Relaxed structures from a DFT study of an ordered monolayer of C6H6O (R-OH → RO* + ½ H2, R = phenyl) on bare Ru(0001)

They can include metastable forms, forms that only their symmetry keeps from distorting, and reference structures, such as a clean host or a free molecule. Many lattices were held, and may come from another functional. Learned potentials proposed many of the starting structures, and made any amorphous part.

A slab (12 C, 10 H, 2 O and 28 Ru atoms), relaxed in rev-vdW-DF2 with the first 14 atoms held:
52
Lattice="-9.4395 2.3357 0 0 -4.6713 0 0 0 30" pbc="T T F"
Ru -5.394 -3.114 1
Ru -2.697 -3.114 1
Ru 0 -3.114 1
Ru -6.742 -0.779 1
Ru -4.045 -0.779 1
Ru -1.349 -0.779 1
Ru -8.091 1.557 1
Ru -1.349 -3.893 3.126
Ru -8.091 -1.557 3.126
Ru -5.394 -1.557 3.126
Ru -2.697 -1.557 3.126
Ru 0 -1.557 3.126
Ru -6.742 0.779 3.126
Ru -4.045 0.779 3.126
Ru -5.393 -3.11 5.285
Ru -2.694 -3.118 5.27
Ru -0.012 -3.12 5.277
Ru -6.728 -0.786 5.263
Ru -4.057 -0.785 5.264
Ru -1.336 -0.783 5.277
Ru -8.089 1.554 5.269
Ru -1.381 -3.91 7.349
Ru -5.392 -1.583 7.333
Ru -8.086 -1.528 7.341
Ru -2.697 -1.53 7.342
Ru -9.402 0.763 7.347
Ru -6.74 0.771 7.347
Ru -4.043 0.773 7.347
O -8.051 -0.018 8.921
O -2.744 -0.016 8.924
C -8.018 -0.053 10.299
C -2.785 -0.052 10.301
H -4.2 -3.106 10.42
H -9.433 -1.678 10.413
H -1.369 -1.675 10.422
H -6.606 1.565 10.424
C -8.812 -0.979 10.982
C -1.995 -0.978 10.988
C -7.198 0.841 10.991
C -3.61 0.841 10.989
C -8.778 -1.007 12.374
C -2.039 -1.01 12.38
C -7.177 0.802 12.385
C -3.64 0.799 12.383
H -4.264 -3.159 12.925
H -9.392 -1.74 12.903
H -1.43 -1.744 12.911
H -6.557 1.515 12.93
C -7.961 -0.121 13.081
C -2.861 -0.125 13.083
H -2.893 -0.155 14.175
H -7.937 -0.147 14.173

A slab (12 C, 10 H, 2 O and 28 Ru atoms), relaxed in rev-vdW-DF2 with the first 14 atoms held:
52
Lattice="-5.394 -4.6713 0 1.3485 -7.007 0 0 0 30" pbc="T T F"
Ru -4.045 -10.121 1
Ru -2.697 -7.786 1
Ru 0 -7.786 1
Ru -4.045 -5.45 1
Ru -1.348 -5.45 1
Ru -2.697 -3.114 1
Ru 0 -3.114 1
Ru -4.045 -8.564 3.126
Ru -1.348 -8.564 3.126
Ru -2.697 -6.228 3.126
Ru 0 -6.228 3.126
Ru -4.045 -3.893 3.126
Ru -1.348 -3.893 3.126
Ru 0 -1.557 3.126
Ru -4.052 -10.118 5.287
Ru -2.699 -7.792 5.279
Ru 0.002 -7.777 5.265
Ru -4.05 -5.459 5.257
Ru -1.341 -5.452 5.262
Ru -2.69 -3.11 5.273
Ru 0.008 -3.115 5.291
Ru -4.039 -8.555 7.346
Ru -1.352 -8.556 7.326
Ru -2.725 -6.227 7.341
Ru -4.012 -3.905 7.326
Ru -1.364 -3.883 7.349
Ru -0.023 -1.593 7.332
Ru 0.016 -6.249 7.369
O -2.683 -4.662 8.901
O -0.045 -6.767 9.307
H -3.786 -9.345 9.652
C -2.85 -4.541 10.266
H -4.189 -6.228 10.357
H -1.538 -2.833 10.393
C -4.352 -9.659 10.546
C 0.178 -6.094 10.452
C -3.691 -5.437 10.93
C -2.195 -3.512 10.948
H -1.133 -7.418 11.533
C -0.466 -6.557 11.619
C -4.154 -9.021 11.768
H -3.465 -8.174 11.825
C -3.885 -5.29 12.302
C -2.396 -3.384 12.321
H -4.555 -5.977 12.826
C -0.259 -5.913 12.833
C 0.59 -4.804 12.917
H -1.884 -2.585 12.864
C -3.241 -4.266 13
H -0.778 -6.273 13.726
H 0.754 -4.305 13.876
H -3.401 -4.151 14.074

A slab (12 C, 10 H, 2 O and 28 Ru atoms), relaxed in rev-vdW-DF2 with the first 14 atoms held:
52
Lattice="-5.394 -4.6713 0 1.3485 -7.007 0 0 0 30" pbc="T T F"
Ru -4.045 -10.121 1
Ru -2.697 -7.786 1
Ru 0 -7.786 1
Ru -4.045 -5.45 1
Ru -1.348 -5.45 1
Ru -2.697 -3.114 1
Ru 0 -3.114 1
Ru -4.045 -8.564 3.126
Ru -1.348 -8.564 3.126
Ru -2.697 -6.228 3.126
Ru 0 -6.228 3.126
Ru -4.045 -3.893 3.126
Ru -1.348 -3.893 3.126
Ru 0 -1.557 3.126
Ru -4.033 -10.112 5.28
Ru -2.696 -7.772 5.273
Ru 0.005 -7.797 5.261
Ru -4.045 -5.446 5.253
Ru -1.357 -5.449 5.27
Ru -2.703 -3.117 5.292
Ru -0.002 -3.115 5.273
Ru -4.073 -8.608 7.332
Ru -0.037 -6.201 7.327
Ru -1.313 -3.838 7.328
Ru 0.016 -1.576 7.337
Ru -1.346 -8.568 7.357
Ru -2.698 -6.227 7.421
Ru -4.057 -3.883 7.356
O -1.239 -6.995 8.928
O -4.211 -5.392 8.92
H 0.2 -5.227 10.217
C -1.216 -6.85 10.296
C -4.334 -5.407 10.291
H -0.344 -2.37 10.263
H -2.956 -3.77 10.548
H -2.622 -8.454 10.606
C -0.407 -5.863 10.872
C 0.213 -1.671 10.897
C -1.998 -7.696 11.089
C -3.612 -4.485 11.055
C -0.386 -5.726 12.258
C 0.091 -1.677 12.284
C -3.744 -4.507 12.442
C -1.965 -7.545 12.474
H 0.254 -4.964 12.711
H -0.583 -2.395 12.76
H -3.175 -3.793 13.045
H -2.583 -8.196 13.098
C -1.163 -6.564 13.063
C -4.587 -5.434 13.061
H -1.143 -6.453 14.149
H -4.689 -5.44 14.148

A slab (12 C, 10 H, 2 O and 28 Ru atoms), relaxed in rev-vdW-DF2 with the first 14 atoms held:
52
Lattice="-9.4395 2.3357 0 0 -4.6713 0 0 0 30" pbc="T T F"
Ru -5.394 -3.114 1
Ru -2.697 -3.114 1
Ru 0 -3.114 1
Ru -6.742 -0.779 1
Ru -4.045 -0.779 1
Ru -1.349 -0.779 1
Ru -8.091 1.557 1
Ru -1.349 -3.893 3.126
Ru -8.091 -1.557 3.126
Ru -5.394 -1.557 3.126
Ru -2.697 -1.557 3.126
Ru 0 -1.557 3.126
Ru -6.742 0.779 3.126
Ru -4.045 0.779 3.126
Ru -5.381 -3.116 5.26
Ru -2.702 -3.106 5.268
Ru -9.431 -0.777 5.271
Ru -6.739 -0.781 5.267
Ru -4.044 -0.773 5.295
Ru -1.35 -0.785 5.286
Ru -8.098 1.558 5.251
Ru -1.37 -3.873 7.34
Ru -8.059 -1.575 7.323
Ru -5.407 -1.547 7.329
Ru -9.413 0.769 7.33
Ru -6.722 0.818 7.322
Ru -4.053 0.761 7.329
Ru -2.68 -1.576 7.406
O -6.893 -2.459 8.951
H -1.558 -3.695 9.231
C -2.05 -2.646 9.316
O -9.355 0.752 9.387
H -4.043 -3.529 9.57
C -3.394 -2.665 9.817
C -1.132 -1.671 9.882
C -7.028 -2.633 10.305
H -5.811 0.262 10.331
H -8.332 -0.935 10.523
C -3.805 -1.776 10.815
C -6.358 0.988 10.94
C -7.806 -1.739 11.046
C -1.553 -0.857 10.951
H -4.826 -1.815 11.19
C -2.871 -0.91 11.396
H -0.827 -0.173 11.391
H -3.187 -0.253 12.212
C -6.402 0.883 12.329
C -7.879 -1.883 12.431
H -5.862 0.073 12.824
H -8.486 -1.179 13.008
C -7.164 -2.892 13.083
H -7.209 1.685 14.17

A slab (12 C, 10 H, 2 O and 32 Ru atoms), relaxed in rev-vdW-DF2 with the first 16 atoms held:
56
Lattice="-2.697 9.3427 0 -5.394 0 0 0 0 30" pbc="T T F"
Ru -5.394 1.557 1
Ru -2.697 1.557 1
Ru -4.045 3.893 1
Ru -1.349 3.893 1
Ru -5.394 6.228 1
Ru -2.697 6.228 1
Ru -6.742 8.564 1
Ru -4.045 8.564 1
Ru -4.045 0.779 3.126
Ru -1.349 0.779 3.126
Ru -5.394 3.114 3.126
Ru -2.697 3.114 3.126
Ru -6.742 5.45 3.126
Ru -4.045 5.45 3.126
Ru -5.394 7.786 3.126
Ru -2.697 7.786 3.126
Ru -2.697 6.236 5.248
Ru -5.395 1.561 5.29
Ru -2.699 1.563 5.251
Ru -4.05 3.903 5.264
Ru -1.342 3.89 5.261
Ru -5.402 6.221 5.3
Ru -6.758 8.566 5.268
Ru -4.033 8.563 5.263
Ru -4.046 0.758 7.313
Ru -1.38 0.755 7.317
Ru -2.669 3.139 7.314
Ru -5.407 7.831 7.302
Ru -2.714 7.784 7.319
Ru -5.367 3.068 7.366
Ru -6.76 5.465 7.392
Ru -4.096 5.505 7.419
O -2.61 0.016 8.962
O -4.915 2.902 9.443
C -3.993 3.856 9.426
C -3.305 6.297 9.419
C -2.621 3.465 9.462
C -4.312 5.286 9.536
C -1.923 5.895 9.503
C -1.651 4.514 9.57
H -3.583 7.305 9.761
H -2.388 2.502 9.925
H -6.606 6.615 9.914
H -6.128 4.154 9.996
H -5.213 5.604 10.03
H -0.524 1.011 10.223
C -2.439 0.011 10.32
H -7.058 8.455 10.704
C -1.28 0.567 10.88
C -6.13 8.817 11.149
C -1.126 0.58 12.267
C -5.946 8.805 12.531
H -5.625 1.036 12.695
C -2.097 0.016 13.098
H -6.721 8.375 13.169
H -1.964 0.018 14.181

A slab (12 C, 10 H, 2 O and 32 Ru atoms), relaxed in rev-vdW-DF2 with the first 16 atoms held:
56
Lattice="-2.697 9.3427 0 -5.394 0 0 0 0 30" pbc="T T F"
Ru -5.394 1.557 1
Ru -2.697 1.557 1
Ru -4.045 3.893 1
Ru -1.349 3.893 1
Ru -5.394 6.228 1
Ru -2.697 6.228 1
Ru -6.742 8.564 1
Ru -4.045 8.564 1
Ru -4.045 0.779 3.126
Ru -1.349 0.779 3.126
Ru -5.394 3.114 3.126
Ru -2.697 3.114 3.126
Ru -6.742 5.45 3.126
Ru -4.045 5.45 3.126
Ru -5.394 7.786 3.126
Ru -2.697 7.786 3.126
Ru -2.695 1.553 5.243
Ru -5.386 1.551 5.309
Ru -4.032 3.893 5.271
Ru -1.358 3.899 5.259
Ru -5.4 6.228 5.252
Ru -2.688 6.245 5.272
Ru -6.76 8.573 5.297
Ru -4.035 8.566 5.286
Ru -1.36 0.786 7.337
Ru -2.697 3.073 7.326
Ru -5.419 3.165 7.326
Ru -6.72 5.402 7.319
Ru -4.024 5.468 7.317
Ru -5.402 7.753 7.337
Ru -4.027 0.778 7.363
Ru -2.69 7.808 7.375
O -2.665 1.497 8.932
O -5.858 4.657 9.151
H -5.566 7.33 9.236
C -4.572 6.747 9.283
C -4.718 5.317 9.506
C -3.465 7.43 9.904
H -3.484 8.525 9.919
C -2.521 1.342 10.29
C -3.729 4.647 10.277
H -6.118 2.526 10.362
H -3.851 3.572 10.438
H -4.312 0.175 10.452
C -2.548 6.728 10.689
C -1.432 1.93 10.945
C -2.685 5.345 10.874
C -3.465 0.595 11
H -7.127 7.264 11.181
H -1.963 4.799 11.483
C -1.29 1.752 12.321
C -3.307 0.419 12.376
H -5.834 2.208 12.834
H -6.743 9.179 12.932
C -2.22 0.993 13.041
H -2.098 0.853 14.117

A slab (12 C, 10 H, 2 O and 32 Ru atoms), relaxed in rev-vdW-DF2 with the first 16 atoms held:
56
Lattice="-2.697 9.3427 0 -5.394 0 0 0 0 30" pbc="T T F"
Ru -5.394 1.557 1
Ru -2.697 1.557 1
Ru -4.045 3.893 1
Ru -1.349 3.893 1
Ru -5.394 6.228 1
Ru -2.697 6.228 1
Ru -6.742 8.564 1
Ru -4.045 8.564 1
Ru -4.045 0.779 3.126
Ru -1.349 0.779 3.126
Ru -5.394 3.114 3.126
Ru -2.697 3.114 3.126
Ru -6.742 5.45 3.126
Ru -4.045 5.45 3.126
Ru -5.394 7.786 3.126
Ru -2.697 7.786 3.126
Ru -2.696 1.552 5.244
Ru -5.388 1.551 5.31
Ru -4.032 3.894 5.271
Ru -1.358 3.9 5.259
Ru -5.4 6.229 5.251
Ru -2.689 6.244 5.271
Ru -6.759 8.574 5.296
Ru -4.035 8.567 5.286
Ru -1.363 0.786 7.338
Ru -2.697 3.075 7.325
Ru -5.42 3.165 7.326
Ru -6.723 5.402 7.319
Ru -4.025 5.47 7.318
Ru -5.403 7.753 7.337
Ru -4.026 0.779 7.363
Ru -2.69 7.81 7.372
O -2.665 1.498 8.931
O -5.863 4.657 9.152
H -5.575 7.331 9.237
C -4.582 6.749 9.294
C -4.725 5.319 9.51
C -3.481 7.433 9.923
H -3.497 8.527 9.931
C -2.539 1.35 10.291
C -3.735 4.648 10.277
H -4.357 0.224 10.439
H -6.11 2.493 10.377
H -3.854 3.573 10.435
C -2.563 6.731 10.705
C -2.694 5.346 10.88
C -3.508 0.631 10.995
C -1.445 1.92 10.955
H -7.144 7.268 11.2
H -1.97 4.798 11.486
C -1.327 1.754 12.335
C -3.374 0.467 12.375
H -5.867 2.195 12.855
H -6.831 9.249 12.927
C -2.285 1.025 13.05
H -2.184 0.898 14.129

A slab (12 C, 10 H, 2 O and 32 Ru atoms), relaxed in rev-vdW-DF2 with the first 16 atoms held:
56
Lattice="-6.7425 -2.3357 0 1.3485 -7.007 0 0 0 30" pbc="T T F"
Ru -5.394 -7.786 1
Ru -2.697 -7.786 1
Ru -4.045 -5.45 1
Ru -1.349 -5.45 1
Ru -5.394 -3.114 1
Ru -2.697 -3.114 1
Ru 0 -3.114 1
Ru -1.349 -0.779 1
Ru -4.045 -8.564 3.126
Ru -5.394 -6.228 3.126
Ru -2.697 -6.228 3.126
Ru 0 -6.228 3.126
Ru -4.046 -3.893 3.126
Ru -1.349 -3.893 3.126
Ru -2.697 -1.557 3.126
Ru 0 -1.557 3.126
Ru -2.699 -7.781 5.23
Ru -5.401 -7.776 5.269
Ru -4.05 -5.444 5.267
Ru -1.346 -5.441 5.285
Ru -5.385 -3.106 5.27
Ru -2.689 -3.125 5.259
Ru -0.01 -3.117 5.285
Ru -1.346 -0.773 5.267
Ru -5.391 -6.193 7.322
Ru -2.72 -6.201 7.337
Ru -4.058 -3.891 7.319
Ru -2.691 -1.574 7.319
Ru 0.036 -1.565 7.312
Ru -4.057 -8.562 7.353
Ru 0.003 -6.232 7.366
Ru -1.299 -3.874 7.414
C -1.399 -7.013 9.403
O -0.222 -6.403 9.426
O -1.233 -3.845 9.449
C -3.993 -2.176 9.415
C -3.905 -8.495 9.516
C -3.886 -7.063 9.482
C -2.664 -6.3 9.483
C -2.751 -1.451 9.453
H -3.948 -3.245 9.679
H 0.323 -1.681 9.653
H -4.809 -6.541 9.775
H -4.797 -8.987 9.911
H -2.649 -5.277 9.862
H -1.872 -1.92 9.878
C -0.388 -3.569 10.449
C 0.403 -2.398 10.487
H -0.96 -5.323 11.58
C -5.506 -4.459 11.575
C -0.335 -4.43 11.572
H -4.925 -3.534 11.598
C -5.427 -5.347 12.648
C 0.511 -4.156 12.641
H -4.769 -5.133 13.492
H 0.542 -4.85 13.485

A slab (6 C, 5 H, 1 O and 20 Ru atoms), relaxed in rev-vdW-DF2 with the first 10 atoms held:
32
Lattice="-6.7425 -2.3357 0 0 -4.6713 0 0 0 30" pbc="T T F"
Ru -4.045 -5.45 1
Ru -5.394 -3.114 1
Ru -2.697 -3.114 1
Ru 0 -3.114 1
Ru -1.349 -0.779 1
Ru -5.394 -6.228 3.126
Ru -4.045 -3.893 3.126
Ru -1.349 -3.893 3.126
Ru -2.697 -1.557 3.126
Ru 0 -1.557 3.126
Ru -4.046 -5.462 5.268
Ru -5.398 -3.122 5.26
Ru -2.678 -3.116 5.279
Ru -0.003 -3.106 5.279
Ru -1.342 -0.781 5.275
Ru -4.034 -3.888 7.314
Ru -1.356 -3.9 7.318
Ru -5.398 -6.231 7.351
Ru -2.696 -1.533 7.364
Ru -0.028 -1.523 7.374
H -4.144 -3.855 9.171
C -4.303 -2.698 9.197
O -6.688 -3.178 9.363
C -5.662 -2.353 9.613
H -2.177 -2.399 9.675
C -3.189 -1.98 9.777
C -5.82 -5.92 10.492
C -3.41 -5.617 10.689
H -0.094 -3.305 10.78
C -4.721 -5.259 11.039
H -2.553 -5.103 11.132
H -4.89 -4.441 11.744

A slab (6 C, 5 H, 1 O and 20 Ru atoms), relaxed in rev-vdW-DF2 with the first 10 atoms held:
32
Lattice="-6.7425 -2.3357 0 0 -4.6713 0 0 0 30" pbc="T T F"
Ru -4.045 -5.45 1
Ru -5.394 -3.114 1
Ru -2.697 -3.114 1
Ru 0 -3.114 1
Ru -1.349 -0.779 1
Ru -5.394 -6.228 3.126
Ru -4.045 -3.893 3.126
Ru -1.349 -3.893 3.126
Ru -2.697 -1.557 3.126
Ru 0 -1.557 3.126
Ru -4.031 -5.447 5.27
Ru -5.395 -3.125 5.257
Ru -2.699 -3.112 5.283
Ru -0.01 -3.112 5.274
Ru -1.343 -0.781 5.267
Ru -5.383 -6.231 7.31
Ru -2.675 -1.555 7.312
Ru -4.05 -3.916 7.364
Ru -1.365 -3.922 7.363
Ru 0 -1.558 7.375
H -5.532 -6.247 9.16
C -5.683 -2.736 9.182
O -1.318 -4.556 9.363
C -0.307 -0.733 9.598
H -3.559 -3.041 9.673
C -4.572 -3.458 9.766
C -0.471 -1.834 10.483
C -4.804 -4.489 10.682
H -1.489 -2.102 10.777
C -6.118 -4.837 11.03
H -3.952 -5.007 11.128
H -6.294 -5.65 11.74

A slab (6 C, 5 H, 1 O and 20 Ru atoms), relaxed in rev-vdW-DF2 with the first 10 atoms held:
32
Lattice="-6.7425 -2.3357 0 0 -4.6713 0 0 0 30" pbc="T T F"
Ru -4.045 -5.45 1
Ru -5.394 -3.114 1
Ru -2.697 -3.114 1
Ru 0 -3.114 1
Ru -1.349 -0.779 1
Ru -5.394 -6.228 3.126
Ru -4.045 -3.893 3.126
Ru -1.349 -3.893 3.126
Ru -2.697 -1.557 3.126
Ru 0 -1.557 3.126
Ru -4.044 -5.461 5.268
Ru -5.399 -3.121 5.259
Ru -2.678 -3.116 5.28
Ru -0.003 -3.105 5.278
Ru -1.341 -0.781 5.275
Ru -5.397 -6.23 7.348
Ru -4.034 -3.886 7.313
Ru -1.354 -3.9 7.318
Ru -2.697 -1.534 7.366
Ru -0.03 -1.521 7.374
H -4.168 -3.854 9.168
C -4.304 -2.694 9.19
O -6.699 -3.132 9.354
C -5.658 -2.323 9.604
H -2.176 -2.438 9.675
C -3.177 -1.994 9.768
C -5.796 -5.885 10.482
C -3.379 -5.624 10.677
H -0.064 -3.25 10.77
C -4.684 -5.243 11.026
H -2.513 -5.125 11.118
H -4.839 -4.419 11.728
